DFT results

When an ordered monolayer of the carboxylic acid C9H18O2 (R-COOH → RCOO* + ½ H2, R = octyl) on (111) face of bare silver (5.56 molecules/nm², 2 per cell) is calculated with rev-vdW-DF2 (remark: this kind of calculation missed its lab check; such changes were mostly too negative), the ΔWF upon coating is -0.33 eV. We ran r²SCAN on an O atom (bonded to 1 In and 3 Zn at 1.96 to 2.11 Å) in a-InGaZnO₄ (cooling rate 3 K/ps) (melt-quench model no. 3, without defects) (remark: such values missed their lab check; a learned potential made the glass) and found that its C_Q(¹⁷O) is -2.84 MHz and its quadrupolar asymmetry parameter η_Q is 0.22. We ran RPBE//rev-vdW-DF2 on splitting of chemisorbed CH₃CHCHC into adsorbed CH₃CCHC and a hydrogen adatom on Al-terminated θ-CuAl₂(001) (remark: not checked against measurements; the surface itself rearranges) and found that its ΔE of reaction with adsorbates at infinite separation is 0.42 eV. We ran PBEsol (partly with r²SCAN force constants) + T-matrix and Boltzmann transport on Na_{Si} in zincblende carborundum (1×10^20 uncharged defects per cm³, each with 3 unpaired electrons) (remark: the same calculation in r2SCAN missed its lab check; leaves out scattering by the defect's spin or reorientation; may not be converged in the phonon mesh; the change in the bonds probably reaches beyond the atoms calculated; from a small supercell, whose images affect the defect strongly) and found that its LTC at 300 K with the defect modelled solely by its mass difference ΔM is 467 W/m·K and its lattice thermal conductivity at 300 K with defect scattering from force-constant changes only is 198 W/m·K. When Ni(CH2CHCH2)Cp adsorbed on Al/Ni-terminated NiAl(110) precovered with 12.8 Al per nm² (lateral cell area: 0.94 nm²) is calculated with RPBE//rev-vdW-DF2 (remark: the same calculation in rev-vdW-DF2 missed its lab check on clean surfaces), the formation energy (against Ni(CH2CHCH2)Cp(g)) is 0.03 eV. When the reaction Ru(cyclo[CH2CHCHCHCHCH])(cymene)* → Ru(cymene)* + cyclo[CH2CHCHCHCHCH]* on Ru(10-15) (cymene: p-cymene) is calculated with harmonic transition-state theory on rev-vdW-DF2 (remark: this method missed its lab check on barriers), the log10 k_f(200 °C) in s⁻¹ is 8.8, the log10 k_f(300 °C) in s⁻¹ is 9.5, the log10 k_f(400 °C) in s⁻¹ is 10.1 and the log10(k_rev/s⁻¹) at 300 °C, per site at unit coverages is 4.1. We ran LAK ΔSCF on r²SCAN geometries on an O atom (neighbours Ga at 1.84 Å (which has 4 O), Zn at 1.91 Å (4 O), In at 2.12 Å (5 O)) in amorphous multicomponent oxide with In, Ga and Zn cations in a mole ratio of 1:1:2 (melt-quench model no. 3, without defects) (remark: not checked against measurements; a learned potential made the glass) and found that its O 1s chemical shift in binding energy, referenced to the average of all O sites in the defect-free film is -0.65 eV. When the isolated neutral V–Pb diatomic system (lowest-energy spin-unrestricted solution found) is calculated with scalar-relativistic r²SCAN, the ⟨S²⟩ at 2.2 Å is 4.74 and the ⟨S²⟩ at 2.4 Å is 8.79. We ran transition-state theory on r²SCAN+rVV10 on the etch step (*Ge)2(*GeH)SiF + HF(g) → (*Ge)2SiF2 + *GeH2 (HF breaking the Si-Ge dimer bond; Ge in place of three of the site's Si neighbours) on dimer-reconstructed Si(100)-(2×1) surface with each dimer atom capped by one H (A = 1.18 nm² per surface cell) (remark: this method missed its lab check on barriers) and found that its log10 r (r in s⁻¹ per free site) from the gas phase at 1 Torr, 25 °C is -13.3, its log10 r (r in s⁻¹ per free site) from the gas phase at 1 Torr, 250 °C is -6.2, its log10 r (r in s⁻¹ per free site) from the gas phase at 1 Torr, 600 °C is -2.4, its log10 of the rate coefficient in s⁻¹ for crossing the activation barrier from the adsorbed state, 25 °C is -8.6, its log10 of the rate coefficient in s⁻¹ for crossing the activation barrier from the adsorbed state, 250 °C is 0.3 and its log10 of the rate coefficient in s⁻¹ for crossing the activation barrier from the adsorbed state, 600 °C is 5.1. When cleavage through a sheet of Te on Co sites in the (0001) plane of cobalt metal [No. 194] (4.78 Te atoms/nm² (1 per 4 primitive surface cells), charge-neutral supercell, cleaved between atomic layers 1.98 Å apart) is calculated with GGA-PBEsol, the max. atomic magnetic moment (rigid opening displacement δ = 0.25 Å) is 1.71 μ_B, the max. atomic magnetic moment (rigid opening displacement δ = 0.45 Å) is 1.74 μ_B, the max. atomic magnetic moment (rigid opening displacement δ = 0.49 Å) is 1.74 μ_B, the max. atomic magnetic moment (rigid opening displacement δ = 0.65 Å) is 1.75 μ_B, the max. atomic magnetic moment (rigid opening displacement δ = 0.9 Å) is 1.76 μ_B and the max. atomic magnetic moment (rigid opening displacement δ = 1.4 Å) is 1.77 μ_B. When gaseous cyclopentanone is calculated with binary-encounter-Bethe (BEB) theory on Hartree-Fock orbitals with an ωB97M-V threshold, the maximum total electron-impact ionization cross section is 12.6 Å². We ran HSE06 on r²SCAN geometries on an O atom (bonded to 3 In; 2.59 Å from the defect) at an O vacancy (charge +2; the missing O was bonded to 3 In and 1 Ga; nearest metals In at 2.2 Å, In at 2.4 Å, Ga at 2.6 Å, In at 2.8 Å and In at 3.8 Å) in amorphous multicomponent oxide with In, Ga and Zn cations in a mole ratio of 4:1:1 (remark: such values missed their lab check; a learned potential made the glass; the sign means little, as η is near 1) and found that its C_Q(¹⁷O) is 5.29 MHz. When Re_{Zr} in baddeleyite (zirconium(IV) oxide) (μ_tot(q = -3) = 0 μB, μ_tot(q = -4) = 1 μB, q = -3 in a metastable atomic configuration) is calculated with r²SCAN (remark: one charge is never the lowest (negative U); a lower electronic state was found; this method missed its lab check), the (4-/3-) CTL above the VBM is 3.31 eV and the (4-/3-) CTL below the CBM is 0.84 eV. When the 90° Shockley partial in gallium(III) antimonide [No. 216] (Burgers vector 1/6⟨112⟩, line along ⟨110⟩, glide plane (111), core structure: glide set, with the single-period reconstruction, dipole array with cores 21 Å apart) is calculated with r²SCAN (remark: this method missed its lab check; the cell has little or no gap, so it may not be converged), the average excess core energy per unit length of the Ga and Sb cores over the most stable r2SCAN structure is 0.025 eV/Å. We ran harmonic transition-state theory on r²SCAN+rVV10//rev-vdW-DF2 on CHCHC(O)CCHC(a) → CCHC(O)CCHC(a) + H(a) on the Mo(110) facet (remark: the same calculation in rev-vdW-DF2 missed its lab check on barriers) and found that its log10 k_f(200 °C) in s⁻¹ is 4.8, its log10 k_f(300 °C) in s⁻¹ is 6.3, its log10 k_f(400 °C) in s⁻¹ is 7.4 and its log10(k_rev/s⁻¹) at 300 °C, per site at unit coverages is 4.0. When wurtzite ZnO with La on 4.17% of the cation sites and compensating vacancies on 2.08% of the cation sites (stress-free, one quasi-random Zn45La2O48 cell) is calculated with r²SCAN (remark: the same calculation in HSE06 missed its lab check), the calculated bandgap (counting any defect levels) is 1.46 eV.